Computed values

Task: estimate the hybrid DFT (HSE06) result for Fe on Ga's site next to Li on Ga's site in wurtzite GaN (space group P63mc) (charge -1, spin 3, about Cs symmetry, nucleus: Ga with 4 N at 1.90 to 1.98 Å, 3.15 Å from the atom with the most spin, mean of 2 alike) (remark: a state with opposed spins is lower; not HSE06's ground state).
Answer: quadrupole coupling eQVzz/h of ⁶⁹Ga -14.9 MHz, field-gradient asymmetry η 0.44, net spin on the atom (in its Voronoi cell) 0.017 electrons, net s spin on the atom (in its PAW sphere) 0.004 electrons, net p spin on the atom (in its PAW sphere) 0.008 electrons and net d spin on the atom (in its PAW sphere) 0.007 electrons

Task: estimate the PBEsol ΔSCF on r2SCAN+rVV10 geometries result for a C atom (bonded to 3 H and C; C-C 1.57 Å) of intact adsorbed ZnEt2 on AlN (0001) face with adsorbed fluorine (F/top-layer Al atomic ratio = 0.75) (surface concentration Γ = 1.00 nm⁻²) (remark: not checked against measurements; the slab has an unscreened polarization field; at best metastable, as a reacted form is lower; a bond of the surface opens).
Answer: core-level C 1s binding-energy shift (relative to C bonded to 3 H and C in gaseous ZnEt2) 0.70 eV

Q: What does HSE06 ΔSCF on r2SCAN+rVV10 geometries give for a C atom (bonded to 2 H and 2 C; one of 2 alike) of intact adsorbed Ru(EtCp)2 on ZrO2(-111) (monoclinic, hydroxylated, bridging OH at 4.5 nm⁻²) (surface concentration Γ = 0.75 nm⁻²) (remark: its lab check passed, but had no case like this)?
A: The core-level C 1s binding energy (from the vacuum level of the adsorbate-free surface, calibrated to one measured line) is 289.97 eV.

Task: estimate the RPBE on r2SCAN geometries result for Cr diffusion via vacancies in RhAl (space group #221) (substitutional on the Al site, paired with V_Al) (remark: not checked against measurements; activation energies built on it missed their lab check).
Answer: migration barrier (in all three dimensions) 2.68 eV and top of the highest hop in which the guest moves (above the lowest guest-vacancy pair) 2.68 eV

Q: What does hybrid DFT (HSE06) give for F_O–N_O in sapphire (Al2O3) (charge +1, spin 1/2, about C1 symmetry, nucleus: O with 4 Al at 1.87 to 1.97 Å, 2.65 Å from the atom with the most spin)?
A: The principal ¹⁷O hyperfine value (smallest in size) is -1.26 MHz, the principal ¹⁷O hyperfine value (middle in size) is -1.29 MHz, the principal ¹⁷O hyperfine value (largest in size) is -12.2 MHz and the core-polarization part of the isotropic ¹⁷O hyperfine coupling is 2.64 MHz.

Q: What does DFT (LDA) give for lithium and silicon co-doped GaN, rocksalt phase, at 12.5% and 25% of the cation sites, respectively (fully relaxed Ga30Si12Li6N48 supercell, one special quasi-random structure) (remark: the same calculation in HSE06 missed its lab check)?
A: The calculated band gap (counting any defect levels) is 1.44 eV.

Task: estimate the r2SCAN on HSE06 geometries result for F_O–La_Zr in zircon-type ZrSiO4 (charge -1, spin 1/2, about Cs symmetry, nucleus: La with 7 O at 2.31 to 2.48 Å and 1 F at 2.54 Å, part of the defect, 3.78 Å from the atom with the most spin) (remark: hardly checked against measurements for such a metal; this charge is never the stable one; the isotropic part lacks core polarization).
Answer: isotropic ¹³⁹La hyperfine coupling a -0.42 MHz and axial ¹³⁹La hyperfine coupling b (A∥ = a + 2b) 0.17 MHz

Task: estimate the DFT (r2SCAN) result for Mg on Ga's site with added H near the interface of Al2O3 on Al0.25Ga0.75N(0001) (3.5 Å deep in Al0.25Ga0.75N, interface 1, Ga-face (0001) Al0.25Ga0.75N/Al2O3) (remark: one site in one model; shallow levels aren't counted; its depth differs with its charge).
Answer: stable charge across the gap of Al0.25Ga0.75N 0.00 e

Q: What does r2SCAN+rVV10 give for a 5-atom antimony nucleus on the clean TaC(100) surface (minimum-energy configuration found, non-reacted with the surface) (remark: this method missed its lab check)?
A: The binding energy per atom against isolated adatoms (positive if bound) is -0.27 eV, the energy to detach one atom as an isolated adatom is -0.21 eV, the binding energy per atom against free atoms (positive if bound) is 3.10 eV and the energy to split into adsorbed clusters of 3 and 2 atoms is 0.62 eV.

Q: What does DFT (PBEsol) give for vacancy-compensated Ca-doped Hf0.25Zr0.75O2 in the antipolar Pbca structure, 3.12% Ca on cation sites, 1.56% V_O on O sites (fully relaxed Zr24Hf7CaO63 supercell, one special quasi-random structure) (remark: not checked against measurements)?
A: The shortest edge of the pseudocubic cell is 5.019 Å, the middle edge of the pseudocubic cell is 5.087 Å and the longest edge of the pseudocubic cell is 5.246 Å.

Q: What does transition-state theory with Eckart tunneling on PBE0-D3(BJ)//ωB97X-D3(BJ) give for the gas-phase reaction SiH(CH3)2(NH2) + NH3 → SiH(CH3)(NH2)2 + CH4 (remark: the same calculation in ωB97M-V missed its lab check on rates)?
A: The log10 of the rate constant in cm³ molecule⁻¹ s⁻¹ (100 °C, high-pressure limit) is -37.9, the log10 of the rate constant in cm³ molecule⁻¹ s⁻¹ (200 °C, high-pressure limit) is -32.9, the log10 of the rate constant in cm³ molecule⁻¹ s⁻¹ (300 °C, high-pressure limit) is -29.6 and the log10 of the rate constant in cm³ molecule⁻¹ s⁻¹ (400 °C, high-pressure limit) is -27.2.

Q: What does rev-vdW-DF2//r2SCAN+rVV10 give for the etch step (*Ge)SiHF2 + HF(g) + H2O(g) → *GeH + H2O(g) + SiHF3(g) (HF breaking the last Si-Ge back bond, with H2O as the proton's relay) on Ge(111), with one H on each top Ge atom (1.25 nm² cell) (remark: not checked against measurements; other bonds change too)?
A: The reaction energy (from the separated reactants to the separated products) is -1.14 eV, the reaction energy (from the separated reactants to the adsorbed products, before desorption) is -1.46 eV and the desorption energy of both gaseous products is 0.32 eV.